compound  system  functional  remark  initial-state S 2p3/2 core-level shift vs. S bonded to O and 2 Cl in gas-phase SOCl2 [eV]
clean (-111) face of ZrO2 in the monoclinic phase  S atom (in ClOS; bonded to O and Cl, and to O of the surface) of reacted SOCl2 (split into ClOS (on O and Zr) and Cl (on Zr)), coverage 0.75 per nm²  r²SCAN ΔSCF on r²SCAN+rVV10 geometries  not checked against measurements; other products may be lower  0.03